Simulation summary

| Formula | Symmetry | System | Theory | Remark | Result |
|---|---|---|---|---|---|
| La$_3$RhIn$_3$Sn$_2$ | No. 189 | - | PET-OMat-S (machine-learned potential) | - | elastic constant C44 45.44 GPa; Poisson's ratio (Hill average) 0.276; longitudinal speed of sound in a polycrystal 3.705 km/s; transverse speed of sound in a polycrystal 2.062 km/s; elastic Debye temperature 227.3 K |
| KPtF$_6$ | No. 148 | (11$\bar{2}$0) face, film 3.7 angstroms in thickness | N12 | doubtful: it includes the strain energy of another functional's geometry | surface energy 0.03 J/m² |